First-principles data

Compound, Symmetry, Case, Method, Remark, Work function [eV]
HfZrSe2Te2, "Pm, no. 6", "isolated sheet, 3-layer", LDA, doubtful, 5.20
NiSi, -, "(001) film, about 14 Å thick, with Pt for the outermost Ni", PBE+rVV10L, -, 4.72